crystal & space group & system & method & remark & average electron effective mass [m_e] & expt. \\
\hline
Zr$_{2}$SnHfO$_{8}$ & - & sheet & optB88-vdW & - & 0.38 & - \\
SnCSi$_{22}$ & P1 & - & DFT-PBE & doubtful & 0.29 & - \\
InGaBAl$_{3}$P$_{6}$ & Cm & - & DFT-PBE & - & 0.27 & - \\
MgCa$_{3}$Te$_{8}$ & R$\bar{3}$ & - & DFT-PBE & doubtful & 0.87 & - \\
InS & P6$_{3}$/mmc & - & PBE+D3(BJ) & - & 0.14 & InS (orthorhombic, Pnnm): electron mass = 0.4 m_e \\
Nb$_{4}$Li$_{3}$NaO$_{12}$ & R3 & - & rSCAN & - & 1.52 & - \\
GeCSi$_{10}$ & Cm & - & DFT-r2SCAN & - & 0.31 & - \\
Hf$_{2}$Se$_{3}$S & P$\bar{3}$m1 & - & rev-vdW-DF2 & - & 0.43 & - \\
defect chalcopyrite Al$_{2}$ZnSe$_{4}$ & - & - & DFT-r2SCAN & - & 0.22 & - \\
NaLiS2 & C2/m & - & DFT (LDA) & - & 0.52 & - \\
Al$_{2}$Sc$_{2}$Bi$_{3}$LaO$_{12}$ & P$\bar{4}$ & - & DFT-PBEsol & - & 0.39 & - \\
MoW$_{2}$S$_{5}$Se & Cm & - & PBE+D3(BJ) & - & 0.66 & - \\